DFT results

Task: estimate the DFT (PBEsol) result for orthorhombic SnSiO4 [Pnc2, orthorhombic].
Answer: minimum optical phonon frequency ω_min at the Γ point (imaginary modes negative) 161.7 1/cm, mean high-frequency relative permittivity 4.173 and zero-frequency electronic refractive index (directional average) 2.043

Q: What does PET-MAD-S 1.6 (machine-learned potential) give for Ge?
A: The K0 is 60 GPa.
When it is measured, the bulk modulus is 75 GPa (diamond, single crystal, adiabatic).

Task: estimate the WC result for a free-standing 2D crystal of PtZrTiS6 (biaxial in-plane strain ε = +0.75%).
Answer: computed bandgap 0.95 eV

Q: What does PBE+D3(BJ) give for tetragonal GaAl2 [I4/mmm, tetragonal]?
A: The computed bandgap is 0.00 eV.

Q: What does DFT (r2SCAN) give for monoclinic Mg3ZnS4 [C2/m, monoclinic] ((010) in-plane biaxial strain of -2.4%)?
A: The a is 11.81 Å, the lattice parameter b is 3.706 Å, the c is 6.175 Å, the mass per unit volume is 3.326 g/cm^3, the mean nearest-neighbour distance is 2.512 Å and the distance from zinc to the closest atom in its first coordination shell is 2.497 Å.

Q: What does SCAN give for tetragonal Sr2RuTaO6 [P4/mmm, tetragonal]?
A: The magnetic moment is 0.11 μ_B/atom.

Q: What does vdW-DF-cx give for monoclinic InGaTe2 [C2/m, monoclinic]?
A: The near-Fermi-level density of states (DOS, window half-width ≈ 0.2 eV) is 0.447 states/eV per atom.

Q: What does DFT (r2SCAN) give for TiN?
A: The near-Fermi-level density of states (DOS, window half-width ≈ 0.2 eV) is 0.407 states/eV per atom and the Fermi-surface average of vF is 7.295 10⁵ m/s.